{"formula": "moganite (SiO2)", "sg": "C2/c", "case": "+3% biaxial strain in the (100) plane, other dimensions held", "observed": "unstrained SiO2 (amorphous, fused quartz): refractive index 1.46 (visible); unstrained SiO2 (phase not stated): electronic permittivity 2.37", "xc": "DFT-PBEsol", "lowest q = 0 optical phonon frequency ν_opt (minus sign if imaginary) [1/cm]": 41.60, "direction-averaged optical dielectric constant": 2.377, "long-wavelength index of refraction (isotropic average)": 1.542}
{"formula": "WNb2S2Se4", "sg": "P3m1", "xc": "r2SCAN+rVV10", "lowest q = 0 optical phonon frequency ν_opt (minus sign if imaginary) [1/cm]": 21.88}
{"formula": "hexagonal gallium(II) telluride", "case": "under +3.6% shear between [112̄0] and [11̄00]", "xc": "r2SCAN+D3(BJ)", "lowest q = 0 optical phonon frequency ν_opt (minus sign if imaginary) [1/cm]": 15.44}
{"formula": "Y6AlGaN2", "sg": "Fm-3m", "case": "+4.5% shear strain between [110] and [001]", "xc": "hybrid DFT (HSE06)", "lowest q = 0 optical phonon frequency ν_opt (minus sign if imaginary) [1/cm]": 47.68}